## H-covered Si(110), reaction SiCl4(g) + H* → SiCl3* + HCl(g) (exchange with a surface group; the two bonds swap partners) at a surface Si atom, 1.25 nm² cell
transition-state theory on ωB97M-V//r²SCAN+rVV10 results
remark: not checked against measurements; another reaction may be faster
log10(rate/s⁻¹) per free site from the gas at 1 Torr, 400 °C: -18.1
log10(rate/s⁻¹) per free site from the gas at 1 Torr, 600 °C: -13.3
log10(rate/s⁻¹) per free site from the gas at 1 Torr, 800 °C: -10.3
log10(rate/s⁻¹) per free site from the gas at 1 Torr, 1000 °C: -8.2
lg(k/s⁻¹), adsorbed state → TS, at 400 °C: -9.7
lg(k/s⁻¹), adsorbed state → TS, at 600 °C: -4.5

## unimolecular gas-phase decomposition of GeF(NH2)3 to GeF(NH2)2 + NH2
CCSD(T)//ωB97X-D3(BJ) results
remark: not checked against measurements
dissociation energy at 0 K: 3.89 eV

## gas-phase dissociative ionization e⁻ + Ir(MeCp)(chd) → Ir(chd) + MeCp⁺ + 2 e⁻, chd: 1,3-cyclohexadiene
B2GP-PLYP-D3(BJ)//ωB97X-D3(BJ) results
remark: not checked against measurements; a ground state's spin is unsure
minimum energy thermochemically required for the reaction at 0 K: 13.60 eV

## non-crystalline Al2O3 with 7.2 surface OH groups per square nanometer, inhibitor layer of imidazole (bound by imidazole → imidazole*), 1.11 nm² cell, 0.9 molecules per nm²
transition-state theory on rev-vdW-DF2//r²SCAN+rVV10 results
remark: r2SCAN+rVV10 missed its lab check on layers' densities and losses; one patch of a glass that a learned potential made; the slab has a lower form
base-10 logarithm of the rate constant for desorption of the intact molecule in s⁻¹ at 150 °C: 1.6
base-10 logarithm of the rate constant for desorption of the intact molecule in s⁻¹ at 250 °C: 4.6
base-10 logarithm of the rate constant for desorption of the intact molecule in s⁻¹ at 350 °C: 6.6
base-10 logarithm of the rate constant for desorption of the intact molecule in s⁻¹ at 450 °C: 8.1

## the gas-phase dissociative electron attachment e⁻ + GeCl4(NH3) → GeCl3(NH3)⁻ (as loosely held pieces) + Cl
PBE0-D3(BJ)//ωB97X-D3(BJ) results
remark: not checked against measurements
minimum energy thermochemically required for the reaction at 0 K: -0.15 eV

## 4H-silicon carbide (P63mc, #186), Ta_i, net spin 0 μB at charge +1 and 1 μB at charge 0
hybrid DFT (HSE06) results
remark: a lower electronic state was found; such values missed their lab check
emission FWHM at 0 K for electron capture in charge state +1: 0.26 eV
spectral width of the emission at T = 0 K (h⁺ capture, initial q = 0): 0.30 eV

## hydroxyl-covered wurtzite-type ZnO(0001) bearing 5.6 bridge-bonded OH groups per square nanometer, surface O atom (bonded to H and Zn, and to Al of the adsorbate; 0.7 Å above the adsorbate-free surface's top heavy atom) beside the adsorbed product of the step O-H* + AlCl3 → O-AlCl2* + HCl, coverage 0.92 per nm²
PBEsol ΔSCF on r²SCAN+rVV10 geometries results
remark: its lab check passed, but had no case like this; the slab has an unscreened polarization field; the slab's own field lowers the top's lines by roughly 0.2 eV against the substrate's; the product may have lower forms
BE(O 1s) relative to E_vac of the surface prior to adsorption (single-line experimental calibration): 535.71 eV
O 1s binding energy shift relative to the substrate peak: 2.18 eV

## fluorine-terminated rutile SnO2(110) at 9.3 F nm⁻², reaction Sn* + 4 F* + 3 SiH4(g) → Sn vacancy + SnH3F(g) + 3 SiH3F(g) at a top Sn atom (originally bonded to 5 O and 1 F), 1.29 nm² cell
rev-vdW-DF2//r²SCAN+rVV10 results
remark: r2SCAN+rVV10 missed its lab check on which materials etch; sensitive to the slab's thickness
net reaction energy per atom removed: 2.34 eV

## amorphous 2:1:3 indium-gallium-zinc oxide, O atom (of a hydroxyl; neighbours Zn at 1.98 Å (which has 4 O), Zn at 2.00 Å (4 O), Zn at 2.09 Å (4 O); H at 1.022 Å; 1.02 Å from the defect) at interstitial H (charge +1; as a hydroxyl; nearest metals Zn at 2.3 Å, Zn at 2.3 Å, Zn at 2.7 Å, Zn at 2.7 Å and Ga at 2.8 Å)
HSE06 ΔSCF on r²SCAN geometries results
remark: a learned potential made the glass; without the cell's charged background, about 0.2 eV higher per unit of positive charge
O 1s core-level shift (CLS) from the mean O binding energy in the pristine film: 0.92 eV

## Zn substituting for Sn in free-standing monolayer 1T-SnS2
r²SCAN+rVV10 results
remark: the same atoms are lower as another defect; one charge is never the lowest in HSE06 (negative U); an unsure charge correction; such values missed their lab check
(1+/2+) thermodynamic transition level above the valence band edge: 0.31 eV
(1+/2+) thermodynamic transition level below the conduction band edge: 1.65 eV
charge-state transition energy E(+2/+1) on the absolute vacuum scale: -6.81 eV

## a free-standing (111) film of 5 cation layers cut from polar orthorhombic (Pca21) HfO2, polar axis c, at +1.5% biaxial strain, with 1 × (OH⁻ added on the positive face and H⁺ added on the negative face) per 46 Å² cell
r²SCAN+rVV10 results
remark: not checked against measurements
mean cation Bader charge Q_B in cation layer 1 from the positively polarised surface: 2.64 e
mean cation Bader charge Q_B in cation layer 2 from the positively polarised surface: 2.67 e
mean cation Bader charge Q_B in cation layer 3 from the positively polarised surface: 2.67 e
mean cation Bader charge Q_B in cation layer 4 from the positively polarised surface: 2.67 e
mean cation Bader charge Q_B in cation layer 5 from the positively polarised surface: 2.64 e

## W(110)/m-HfO2(010)/W(110) stack with an interstitial N, 1.3 Å from the electrode's outer plane at interface 1, 9.4×10¹³ per cm²
DFT (PBEsol) results
remark: one site in one model; only its sign was checked against measurements
electron barrier shift (positive for an increase in effective work function): 0.10 eV